DFT results

crystal, space group, functional, mean atomic volume [Å³/atom]
Sn3SeTe2, "I4/mmm, No. 139", DFT-r2SCAN, 30.7
ordered Mg0.25Hg0.75Se, "Pc, No. 7", DFT-r2SCAN, 28.8